According to rigid-ion Morse (force field), ordered Ge0.5Si0.5O2 (P-421m) (+1.6% biaxial strain in the (001) plane) has a volume of 9.1 Å³/atom.
At the DD-RSH-CAM level, Kr (Fm-3m) (at 2 GPa) shows a computed smallest direct gap of 11.90 eV. In the lab, Kr (solid, Fm-3m) at ambient pressure shows a band gap of 11.7 eV (from Wannier series limit, n=2 and 3 lines, optical exciton series).
At the PBEsol0 level, ScCsMo2O8 (P-3m1) shows a computed band gap of 6.03 eV.
According to r2SCAN, Au6InSb (I4/mmm) has a volume of 19.3 Å³/atom.